| compound | system | method | remark | O 1s chemical shift referenced to the oxygen atom bonded to 2 H in the free H<sub>2</sub>O molecule [eV] | initial-state component of the O 1s binding energy shift with respect to O coordinated by 2 H atoms in gaseous H<sub>2</sub>O [eV] | core-hole screening part of the O 1s CLS relative to O coordinated to 2 H in an isolated H<sub>2</sub>O molecule [eV] |
|---|---|---|---|---|---|---|
| bare amorphous InGaZnO4 | O atom (bonded to 2 H, and to Zn of the surface; donating an H bond to O) of intact adsorbed H2O, coverage 0.86 per nm² | r2SCAN ΔSCF on r2SCAN+rVV10 geometries | not checked against measurements; one small patch, and a learned potential made the glass; at best metastable, as a reacted form is lower | -0.30 | 2.14 | -2.44 |